Simulation summary

When rhodium impurity atoms dissolved in W [Im3̄m] is calculated with optB86b-vdW on r²SCAN geometries (remark: the same calculation in r2SCAN missed its lab check on differences between solutes), the equilibrium Ea for diffusion via vacancies, from the ground-state site is 4.37 eV.